When the point defect As_N in beta-silicon nitride (charge 0, on the N site with 3 Si at 1.73 to 1.74 Å, atom: Si with 3 N at 1.72 to 1.75 Å and 1 As at 2.19 Å, 2.2 Å from the defect) is calculated with r²SCAN ΔSCF (remark: such values missed their lab check; the frozen core may make Si's shifts 10 to 20% too large), the Si 2p core-level binding energy shift from the defect-free crystal is -0.75 eV, the Si 2p initial-state CLS vs. defect-free bulk is -0.39 eV and the screening contribution to the Si 2p binding-energy shift with respect to the pristine crystal is -0.36 eV.